DFT results

At the M06-SX level, ZnFeTa2 (P4/mmm) shows a density of states N(E) averaged over approximately EF ± 0.2 eV of 0.445 states/eV per atom and a mean Fermi velocity ⟨vF⟩ of 6.038 10⁵ m/s.
At the TM level, monoclinic Pt3Si (-3% biaxial strain in the (100) plane) shows a density of states N(E) averaged over approximately EF ± 0.2 eV of 0.302 states/eV per atom.
According to r2SCAN meta-GGA, W5Mo4 (C2/m) (-1% biaxial strain in the (001) plane) has a density of states N(E) averaged over approximately EF ± 0.2 eV of 0.471 states/eV per atom, a ΔE vs. the undeformed cell of 5.870 meV atom⁻¹ and a ⟨σ∥⟩ (tension positive) of -5.771 GPa.
At the r2SCAN meta-GGA level, PtNiCo2W2Ti2 (Cmmm) shows a density of states N(E) averaged over approximately EF ± 0.2 eV of 0.887 states/eV per atom.